First-principles data

| formula | symmetry | theory | surface energy σ [J m-2] | experiment |
|---|---|---|---|---|
| TiMnOsAl(110) | F4̄3m | r2SCAN+rVV10 | 2.49 | - |
| 8H-SiC(213̄0) | P6₃mc | r²SCAN | 3.40 | SiC (hexagonal, P63mc): mean surface energy 3 J/m² |